GeSi2O6 (C2) was studied in HSE06@PBE, where its theoretical band gap Eg equals 6.30 eV.
Within r2SCAN+rVV10, a (001) film of HfLa2BaO6 (~9 Å thick, indexed on the ordered crystal's axes, outermost La replaced by Sc) is found to have a theoretical band gap Eg of 4.09 eV.